Computed values

## low-density non-crystalline InGaZnO₄ (mass density 4.75 g/cm³), O atom (of a hydroxyl; neighbours Zn at 1.94 Å (which has 4 O), Zn at 2.13 Å (3 O), In at 2.17 Å (6 O); H at 0.972 Å; 0.97 Å from the defect) at interstitial H (charge -1; as a hydroxyl; nearest metals Zn at 2.4 Å, In at 2.5 Å, Zn at 2.5 Å, Zn at 2.9 Å and Ga at 3.1 Å)
LAK ΔSCF on r2SCAN geometries results
remark: a learned potential made the glass; metals trap two of the electrons, and in HSE06 such forms are almost never as stable as charge +1; without the cell's charged background, about 0.2 eV higher per unit of positive charge
O 1s core-level binding energy shift relative to the O average in the defect-free film: 2.19 eV